a freestanding (100)-oriented HfO<sub>2</sub> thin film 6 cation layers thick, cut from the ferroelectric orthorhombic Pca2_1 phase (polar axis along c, 1×2 supercell, clean surfaces, 2 Dy substituting for Hf in the second cation layer, 1 O vacancy, both per 51 Å² supercell) was studied in LDA on r²SCAN+rVV10 geometries (remark: the same calculation in r2SCAN+rVV10 missed its lab check; the doped film is only metastable with the dopants in the middle; includes a rearrangement of a face with the dopants in the middle), where its energy change on moving Dy from the film's middle to the site, negative if favorable equals -0.337 eV per Dy.